Simulation summary

With r2SCAN + transition-state theory with a kT/h prefactor, we obtain for an O vacancy near the interface of SiO2 on Si0.75Ge0.25(001) strained to Si (2.0 Å into the amorphous SiO2 from interface 1, total charge 0, reaction: Si-Si + HF → Si-F + H-Si) (remark: one path at one site in one model; may include a change elsewhere in the stack; not checked against measurements) a log10 kf (kf in s⁻¹, ZPE-corrected) at 125 °C of 1.6, a log10 kf (kf in s⁻¹, ZPE-corrected) at 400 °C of 6.5, a log10(k_rev/s⁻¹) with zero-point energy correction at 125 °C of -18.0 and a log10(k_rev/s⁻¹) with zero-point energy correction at 400 °C of -5.2.

With RPBE + transition-state theory with a kT/h prefactor, we obtain for a Si dangling bond (backed by three Si, a centre of the Pb family) near the interface of model 2 of the SiO2/Si(001) interface (1.2 Å into the Si from interface 2, total charge 0, reaction: Si-H + NH3 → Si-NH2 + H2) (remark: one path at one site in one model; the bonds that change differ from those named; not checked against measurements) a log10 kf (kf in s⁻¹, ZPE-corrected) at 125 °C of -7.7 and a log10 kf (kf in s⁻¹, ZPE-corrected) at 400 °C of 1.0.

With r2SCAN + transition-state theory with a kT/h prefactor, we obtain for a Ge dangling bond (backed by three Ge) near the interface of GeO2 on Ge(001) (1.5 Å into the Ge from interface 2, total charge 0, reaction: Ge-H + H2O → Ge-OH + H2) (remark: one path at one site in one model; not checked against measurements) a log10 kf (kf in s⁻¹, ZPE-corrected) at 125 °C of -8.4 and a log10 kf (kf in s⁻¹, ZPE-corrected) at 400 °C of 0.5.

Calculations on an O vacancy near the nitrided SiO2/4H-SiC interface (polar faces) (2.3 Å into the amorphous SiO2 from interface 1, the Si face, (0001), of 4H-SiC against nitrided SiO2, total charge 0, reaction: among the atoms of Si-Si + HF, a step that breaks Si-Si and F-H and forms Si-H, Si-H and Si-F) with r2SCAN+rVV10 + transition-state theory with a kT/h prefactor (remark: one path at one site in one model; a more direct path may be much lower; not checked against measurements) yield a log10 kf (kf in s⁻¹, ZPE-corrected) at 125 °C of -6.4, a log10 kf (kf in s⁻¹, ZPE-corrected) at 400 °C of 1.7, a log10(k_rev/s⁻¹) with zero-point energy correction at 125 °C of -4.4 and a log10(k_rev/s⁻¹) with zero-point energy correction at 400 °C of 2.9.

Calculations on a Si dangling bond (backed by one Ge, one O and one Si) near the interface of HfO2/SiO2 on Si0.75Ge0.25(001) strained to Si (0.6 Å into the Si0.75Ge0.25 from interface 1, the upper (001) face of Si0.75Ge0.25 against SiO2, total charge -1, reaction: Si-H + H in a bond of the channel → bare Si + H2) with HISS + transition-state theory with a kT/h prefactor (remark: one path at one site in one model; the bonds that change differ from those named; only one step of a longer route, starting from an intermediate; the same calculation in HSE06 missed its lab check) yield a log10 kf (kf in s⁻¹, ZPE-corrected) at 125 °C of -4.0, a log10 kf (kf in s⁻¹, ZPE-corrected) at 400 °C of 3.1, a log10(k_rev/s⁻¹) with zero-point energy correction at 125 °C of 2.2 and a log10(k_rev/s⁻¹) with zero-point energy correction at 400 °C of 6.8.

Calculations on a dangling bond of Si3≡Si• type near the Si(001)/HfSiO4 interface (0.6 Å into the Si from interface 1, the upper (001) face of Si against HfSiO4, total charge 0, reaction: among the atoms of Si• + HCl, a step that breaks Cl-H and forms Si-H) with LC-ωPBE + transition-state theory with a kT/h prefactor (remark: one path at one site in one model; a more direct path may be much lower; not checked against measurements) yield a log10 kf (kf in s⁻¹, ZPE-corrected) at 125 °C of 10.7 and a log10 kf (kf in s⁻¹, ZPE-corrected) at 400 °C of 11.8.

With r2SCAN + transition-state theory with a kT/h prefactor, we obtain for a threefold-coordinated Ga atom with one dangling bond and three As neighbours, near the interface between Al2O3 and In0.5Ga0.5As(110) (1.2 Å into the In0.5Ga0.5As from interface 1, the upper (110) face of In0.5Ga0.5As against Al2O3, total charge 0, reaction: Ga-H + H2O → Ga-OH + H2) (remark: one path at one site in one model; not checked against measurements) a log10 kf (kf in s⁻¹, ZPE-corrected) at 125 °C of 3.7 and a log10 kf (kf in s⁻¹, ZPE-corrected) at 400 °C of 7.7.

Calculations on non-defect Si-O bond near the interface of a-SiO2 covered by a-Al2O3 (0.4 Å into the amorphous Al2O3 from interface 1, total charge 0, reaction: Si-O + H2O → Si-OH + H-O) with HISS + transition-state theory with a kT/h prefactor (remark: one path at one site in one model; the molecule starts bonded to another atom; not checked against measurements) yield a log10 kf (kf in s⁻¹, ZPE-corrected) at 125 °C of -21.0 and a log10 kf (kf in s⁻¹, ZPE-corrected) at 400 °C of -6.9.

With HISS + transition-state theory with a kT/h prefactor, we obtain for a near-interface O dangling bond (one Si back-bond) for SiO2 on Si0.5Ge0.5(001) biaxially strained to the Si lattice constant (5.3 Å into the amorphous SiO2 from interface 1, total charge 0, reaction: O-H → bare O + H on a nearby anion) (remark: one path at one site in one model; not checked against measurements) a log10 kf (kf in s⁻¹, ZPE-corrected) at 125 °C of -25.0, a log10 kf (kf in s⁻¹, ZPE-corrected) at 400 °C of -9.3, a log10(k_rev/s⁻¹) with zero-point energy correction at 125 °C of 7.5 and a log10(k_rev/s⁻¹) with zero-point energy correction at 400 °C of 9.9.

With HISS + transition-state theory with a kT/h prefactor, we obtain for an O vacancy near the interface of SiO2 on relaxed Si0.25Ge0.75(001) (0.1 Å into the Si0.25Ge0.75 from interface 1, total charge 0, reaction: Si-Si + H2 → Si-H + H-Si) (remark: one path at one site in one model; may include a change elsewhere in the stack; the reactants have a lower arrangement; not checked against measurements) a log10 kf (kf in s⁻¹, ZPE-corrected) at 125 °C of -16.4 and a log10 kf (kf in s⁻¹, ZPE-corrected) at 400 °C of -4.2.